Computed values

* C at the Σ9 symmetric tilt GB in bcc Mo with boundary plane (114) and tilt axis [1-10], interstitial solute, 1.19×10¹⁴ atoms/cm²: r2SCAN meta-GGA minimum C-Mo distance 2.15 Å, Bader-analysis charge state of the carbon solute (negative = electrons gained) -1.54 e, extra boundary-normal displacement of the grains compared with the clean boundary (positive = expansion) 0.05 Å